GGA-PBE run on Mn2CuAuIn8 (space group P422), +2% uniaxial strain along [110], other dimensions held finished: calculated bandgap energy = 0.00 eV
GGA-PBE run on tetragonal GeSi3 (space group P-4m2), +3% biaxial strain in the (100) plane, other dimensions held finished: energy relative to the unstrained structure = 22.95 meV per atom, ⟨σ∥⟩ (tension positive) = 5.410 GPa
MACE-MPA-0 (machine-learned potential) run on cubic AsGePd (space group F-43m), on the lattice of NiGeAs finished: minimum optical phonon frequency ω_min at the Γ point (imaginary modes negative) = 177.3 cm⁻¹
TPSS run on CoRuGeSi (space group Pmn21) finished: net magnetic moment μ = 0.12 Bohr magnetons per atom